Computed values

PBEsol on r2SCAN geometries gives the model's only Ti atom bonded to two Al, two O and one C in the electrode in a stack of Ti<sub>3</sub>AlC(001)/m-HfO<sub>2</sub>(001)/Ti<sub>3</sub>AlC(001) MIM structure (remark: atoms' shifts narrowly missed their lab check; one small model of the interface; the stack's own moments are left out) a Ti 2p binding-energy shift in the initial-state approximation with respect to the mean peak position in the electrode interior of 0.80 eV.

transition-state theory on rev-vdW-DF2//r2SCAN+rVV10 gives the reaction HfCl4 → HfCl3* + Cl* at a full inhibitor layer of 1,3-dimethylimidazol-2-ylidene (bound by IMe → C5H7N2* + ½ H2; 3.4 per nm²) on bare W(110) (1.48 nm² cell, gas at 10 Pa) (remark: not checked against measurements; from a constrained structure, not a true saddle; the inhibitors move aside, over an unknown barrier; the top may be a constrained point on the way into the layer; with estimated vibrations) an Arrhenius activation energy of the reaction from the adsorbed state at 250 °C of 0.75 eV, a lg(k/s⁻¹) for the reaction starting from the adsorbed state, 250 °C of 6.2, a log10 of the reverse rate constant in s⁻¹ at 250 °C of 9.6 and a log10 of the forward rate per site in s⁻¹ at 250 °C, ignoring the reverse reaction of -2.8.

harmonic transition-state theory on optB88-vdW//rev-vdW-DF2 gives the reaction HCl* → Cl* + H* on Si-terminated C54-TiSi2(111) precovered with 10.3 Cl per nm² (supercell area of 1.36 nm²) (remark: the same calculation in rev-vdW-DF2 missed its lab check on clean surfaces' barriers; the surface itself rearranges; the layer rearranges into a lower form than its reference; an adsorbed state may be short-lived; the layer has a lower arrangement that the search missed; counts from the reactant's rearranged layer; may include a further rebuilding of the surface; the saddle is mainly another motion than the bond's breaking) a log10 of the forward rate coefficient in s⁻¹ at 200 °C of 4.2, a log10 of the forward rate coefficient in s⁻¹ at 300 °C of 5.5, a log10 of the forward rate coefficient in s⁻¹ at 400 °C of 6.4 and a common logarithm of the rate constant of the back reaction in s⁻¹ per site, at 300 °C and unit coverages of 1.7.

HSE06-D3(BJ)//r2SCAN+rVV10 predicts that the reaction ZnCl2(CH3CN)* + 2 H* (on O) → Zn vacancy holding 2 H + ZnCl2(CH3CN)(g) at a top Zn atom (originally bonded to 3 O) on bare (10-10) face of hexagonal wurtzite ZnO (1.34 nm² supercell) (remark: not checked against measurements; a state may be metastable) has an energy change on desorption of the etch product of 3.28 eV.

LAK on r2SCAN geometries predicts that an O atom (bonded to 1 In, 1 Ga and 1 Zn at 1.80 to 2.07 Å) in low-density a-InGaZnO<sub>4</sub> (ρ = 4.75 g/cm³) (defect-free, melt-quenched sample 3) (remark: such values missed their lab check; a learned potential made the glass) has a C_Q(¹⁷O) of 5.20 MHz.

HSE06-D3//r2SCAN+rVV10 gives BuSH adsorbed on Si(100)-(2×1), with one H on each dimer atom (molecular adsorption, coverage 0.85 nm⁻²) (remark: not checked against measurements) a ΔE<sub>ads</sub> (negative means binding) of -0.49 eV.

DD-PBE0 gives an O vacancy in amorphous In-Ga oxide (In:Ga = 3:1) (remark: a learned potential made the glass; not checked against measurements; only 10 of 32 sites gave a value; in r2SCAN it would probably ionise first at most sites; a larger cell would probably lower r2SCAN's barrier at most sites) a site-to-site spread (SD) of the lowest single-jump vacancy barrier, q = 0 of 0.77 eV.

ωB97M-V//r2SCAN+rVV10 predicts that the reaction Mo(NtBu)2(NMe2)* + H2 → MoH(NtBu)2* + HNMe2 on amorphous Si3N4 with 4.3 NH2 and 4.3 NH per nm², carrying the product of N-H* + Mo(NtBu)2(NMe2)2 → N-Mo(NtBu)2(NMe2)* + HNMe2 (surface cell area 2.33 nm²) (remark: not checked against measurements; its edge-sharing tetrahedra may be unusually reactive; one patch of a glass that a learned potential made; the adsorbed and transition states count from slightly different forms of the surface; the reference surface relaxed to a lower form; the slab has a lower form) has an E<sub>a</sub> from the adsorbed state of 1.50 eV.

r2SCAN+rVV10 gives NH2 adsorbed on Si0.5Ge0.5(100)-(2×1), with one Cl on each dimer atom (coverage 0.82 per nm², intact) (remark: distant slab atoms move, so it may depend on the cell's size; one random arrangement of the alloy; at best metastable, as a reacted form is lower in r2SCAN+rVV10; a bond of the surface opens) a sum of the net atomic Bader charges over the adsorbate of -0.66 e, a VL shift upon adsorption of -0.38 eV and an absolute net spin population of the adsorbate from Hirshfeld analysis of 0.15 μB.

r2SCAN+rVV10 predicts that the reaction MoO2Cl2 → MoO2Cl* + Cl* at a full inhibitor layer of C6H6 (bound by C6H6 → C6H5* + ½ H2; 2.6 per nm²) on bare (110) face of molybdenum (surface cell area 1.54 nm²) (remark: not checked against measurements; the inhibitors move aside, over an unknown barrier) has a ΔE, separated reactants → adsorbed products of -3.02 eV.

ωB97M-V/SMD//B3LYP-D4 with 12 explicit outer waters plus a DLPNO-CCSD(T) correction found without them gives the displacement of 2 H<sub>2</sub>O from [Pt(H<sub>2</sub>O)<sub>4</sub>]²⁺(aq) by C<sub>2</sub>H<sub>4</sub>NO<sub>2</sub>⁻(aq) to form [Pt(C<sub>2</sub>H<sub>4</sub>NO<sub>2</sub>)(H<sub>2</sub>O)<sub>2</sub>]⁺(aq) (ligand, in any protonation state: glycinate) (remark: the same calculation in ωB97M-V/SMD missed its lab check; the method's mean absolute error on like measurements is 2.3 log units) a log stability constant (log₁₀ K) at 25 °C of 20.4.

r2SCAN+rVV10//rev-vdW-DF2 gives Ta(HCl)(NH<sub>2</sub>)Cl adsorbed on the N termination of epsilon-TaN(10-11) (remark: the same calculation in rev-vdW-DF2 missed its lab check; some starts fell apart, so it may be short-lived) an E<sub>form</sub> using solid Ta and HCl, NH<sub>3</sub> and H<sub>2</sub> gases as references of -3.87 eV.

rev-vdW-DF2 predicts that CO(ads) on O-precovered Ru(0001) with an O areal density of 13.8 × 10^14 cm⁻² (supercell area of 1.02 nm²) has a Bader net charge Q<sub>ads</sub> of -0.25 e, an adsorbate-induced work function change of 0.14 eV and a maximum harmonic vibrational wavenumber of the adsorbate of 1824 cm-1.

DD-r2SCAN predicts that a V<sub>N</sub>-C<sub>B</sub> pair in c-BN (ground-state configuration in each charge state) (remark: not checked against measurements) has a defect relaxation volume in charge state +1 at E<sub>F</sub> = E<sub>VBM</sub> of -1.6 Å^3, a ΔV<sub>rel</sub> (q = +1, E<sub>F</sub> = E<sub>C</sub>) of -1.0 Å^3, a strain derivative of the defect formation energy, dE_f/dε, for biaxial tension in the (001) plane, q = +1, E<sub>F</sub> at the VBM of 66 meV/%, a lowest slope of formation energy vs. tensile strain among defect orientations, uniaxial stress along [110], charge +1, Fermi level at the valence band maximum of -27 meV/% and a max ∂E<sub>form</sub>/∂ε for [110] uniaxial stress, tension positive, maximum taken over orientations, charge state q = +1, ε<sub>F</sub> = VBM of 94 meV/%.

r2SCAN+rVV10//rev-vdW-DF2 predicts that SiH<sub>3</sub>Cl adsorbed on the silicon-terminated (112) face of tetragonal MoSi<sub>2</sub> already covered with 19.4 molybdenum atoms per square nanometer (supercell area of 1.24 nm²) (remark: the same calculation in rev-vdW-DF2 missed its lab check on clean surfaces; an adsorbed state may be short-lived; it may split as it lands; it binds differently on the clean surface) has a ΔΔE_ads vs. clean surface (positive = weaker binding) of -0.68 eV.

rev-vdW-DF2 gives Cu–C<sub>2</sub>H<sub>5</sub> bond cleavage in adsorbed Cu(C<sub>2</sub>H<sub>5</sub>), giving Cu* + C<sub>2</sub>H<sub>5</sub>*, on Cu(111) a copper-carbon distance in the activated complex (bond being broken) of 2.75 Å, an imaginary frequency of the transition state (magnitude, rigid slab) of 43 cm-1, a net adsorbate charge at the transition state from Bader analysis of -0.14 e and a zero-point energy correction to the forward activation energy of -0.03 eV.

hybrid DFT (HSE06) predicts that V_O near the interface of orthorhombic Hf<sub>0.5</sub>Zr<sub>0.5</sub>O<sub>2</sub> with its (100) face on amorphous SiO<sub>2</sub> (0.3 Å into the orthorhombic Hf0.5Zr0.5O2 from interface 2, at a site bonded to 1 Hf + 1 Si + 1 Zr) (remark: one site in one model; a metastable level; the defect moves or rebonds away from this site; this method missed its lab check; includes rebonding) has a vertical level above valence band of orthorhombic Hf0.5Zr0.5O2 (charge +1 to +2) of 2.81 eV, an E<sub>rel</sub> (q: +1 → +2, after the vertical transition) of 1.62 eV and a configuration coordinate displacement ΔQ for the +2/+1 transition of 7.4 amu^½ Å.

HSE06 on r2SCAN geometries gives a Ga atom (bonded to 4 O at 1.82 to 1.86 Å) in amorphous 1:3:6 indium-gallium-zinc oxide (defect-free, melt-quenched sample 2) (remark: such values missed their lab check; a learned potential made the glass) a ⁷¹Ga quadrupolar coupling constant C_Q of 12.0 MHz.

r2SCAN on HSE06 geometries predicts that Al<sub>Hf</sub> in baddeleyite-type HfO<sub>2</sub> (charge 0, spin 1/2, about C1 symmetry, nucleus: Hf with 7 O at 2.04 to 2.29 Å, 2.29 Å from the atom with the most spin) (remark: a lower, rearranged state exists) has a Voronoi spin population of the atom of -0.011 electrons.

hybrid DFT (HSE06) gives polar orthorhombic (Pca21) ZrO2 with Ge on 9.38% of the cation sites (stress-free, one quasi-random Zr29Ge3O64 cell) (remark: not checked against measurements; the polar phase is strongly distorted) a unit-cell edge length a of 5.322 Å, a lattice constant b of 5.017 Å and a lattice parameter c of 5.064 Å.

one-shot HSE06 on r2SCAN+rVV10 orbitals and geometries predicts that a slab model of the antipolar orthorhombic Pbca Hf<sub>0.5</sub>Zr<sub>0.5</sub>O<sub>2</sub> (100) surface (free-standing, 6 cation layers) (Miller indices referred to a 10.0 × 5.2 × 5.1 Å cell, alternating Hf and Zr planes, 2 H<sub>2</sub>O adsorbed per 27 Å² cell on each surface) (remark: not checked against measurements; sensitive to the arrangement of H) has an IP − IP_bare (each from the bulk valence band edge and averaged over both faces) of -0.50 eV.

r2SCAN+rVV10 gives the reaction O-SiHMe2* + H2O → O-SiMe2(OH)* + H2 (co-reactant's ligand exchange; following O-H* + SiH2Me2 → O-SiHMe2* + H2; the grafted Si is bonded to one O of the surface) on OH-terminated amorphous SiO<sub>2</sub> (4.1 OH/nm²) (1.45 nm² supercell) (remark: one patch of a glass that a learned potential made) a ZPE correction to the activation barrier, relative to the adsorbed state of -0.09 eV, a zero-point correction to E<sub>TS</sub>, with the separated reactants as the zero of energy of 0.01 eV, a change in the pre-reaction adsorption energy on including ZPE of 0.10 eV and a change in zero-point energy from the separated reactants to the separated products of -0.11 eV.

DFT (r2SCAN) gives Ta on Sc's site at the superlattice intrinsic stacking fault on (111) in Al3Sc (Pm-3m) (with a shift of 1/3[-1-12]) (remark: not checked against measurements; the reference site may not be converged) an E<sub>seg</sub> at the site nearest the fault plane, negative for binding of 0.052 eV, a minimum segregation energy among sites near the fault, negative if attractive of -0.046 eV and a change in fault energy per 1% of sites, estimated for a dilute random solid solution of 1.9 mJ/m².

HSE06-D3(BJ)//r2SCAN+rVV10 predicts that the reaction Zn (adatom) + Al (top layer) → Zn (top layer) + Al (adatom) (an adatom's exchange into the top layer) on clean (110)-oriented AlAs surface (1.36 nm² supercell) (remark: not checked against measurements) has a Δ<sub>r</sub>E of 0.86 eV and a reaction energy to the product at the most stable site found of 0.11 eV.

r2SCAN-D4//ωB97X-D3(BJ) gives the gas-phase dissociative electron attachment e⁻ + MoCl4(NMe2) → MoCl4⁻ + NMe2 (remark: not checked against measurements) a thermodynamic threshold energy at 0 K of -0.72 eV.

PW6B95-D3(BJ)//ωB97X-D3(BJ) gives the gas-phase silylation Ru(MeCp)2 + SiH4 → Ru(MeCp)(SiH3) + MeCpH (MeCpH: 1-methylcyclopentadiene) (remark: not checked against measurements) an enthalpy of the singlet transition state for step 1 of 2 relative to the separated reactants at 298 K of 141.4 kJ mol⁻¹.

LAK on r2SCAN geometries gives an H atom (neighbours Ga at 1.57 Å (which has 3 O), Zn at 2.11 Å (4 O); nearest O at 2.51 and 2.59 Å) at an O vacancy holding two H (charge +2; as one H on metal and a hydroxyl; the missing O was bonded to 2 Ga and 2 Zn; nearest metals Ga at 1.8 Å, Zn at 2.2 Å, Ga at 2.3 Å, Zn at 2.5 Å and Ga at 3.2 Å) in non-crystalline Ga-Zn oxide of metal composition Ga:Zn = 5:1 (remark: such values missed their lab check, which had only other elements; a learned potential made the glass) a ²H quadrupolar coupling constant (C_Q) of 0.071 MHz and a quadrupole asymmetry parameter η of 0.13.

DFT (r2SCAN) predicts that Bi on C's site at the coherent twin boundary on (111) in cubic C (Fd-3m) (net charge +1 e) (remark: not checked against measurements) has an E<sub>seg</sub> at the site nearest the fault plane, negative for binding of -0.576 eV.

RPBE//rev-vdW-DF2 predicts that the reaction HCO* → CH* + O* on Co/Si-terminated CoSi2(110) has an E<sub>TS</sub> − E<sub>IS</sub>, with the adsorbed reactant as initial state of 0.55 eV.

PBEsol on r2SCAN geometries predicts that Ti migration by the vacancy mechanism in NiAl (Pm-3m) (on Ni's site, paired with a vacancy of Ni) (remark: not checked against measurements; an upper bound; activation energies built on it missed their lab check) has an E<sub>m</sub> (3D) of 2.71 eV and a highest saddle-point energy for solute jumps, relative to the most stable solute–vacancy pair of 1.42 eV.

LAK on r2SCAN geometries gives an In atom (bonded to 5 O; 3.09 Å from the defect) at interstitial H (charge -1; as a hydroxyl; nearest metals Zn at 2.3 Å, In at 2.6 Å, In at 2.8 Å, Zn at 2.9 Å and In at 2.9 Å) in amorphous 5:1:6 indium-gallium-zinc oxide (remark: such values missed their lab check, which had only other elements; a learned potential made the glass; it may ionize in a larger cell; metals trap two of the electrons, and in HSE06 such forms are almost never as stable as charge +1; the sign means little, as η is near 1) a ¹¹⁵In C_Q of 250 MHz.

scalar-relativistic r2SCAN predicts that the isolated neutral F–Y diatomic system (state: lowest found, energy reference: free atoms) (remark: not checked against measurements) has an interaction potential at an internuclear distance of 0.15 Å of 11526.1 eV, an interaction potential at an internuclear distance of 0.2 Å of 6773.9 eV, an interaction potential at an internuclear distance of 0.25 Å of 4277.5 eV, an interaction potential at an internuclear distance of 0.3 Å of 2805.9 eV, an interaction potential at an internuclear distance of 0.35 Å of 1908.8 eV and an interaction potential at an internuclear distance of 0.4 Å of 1345.7 eV.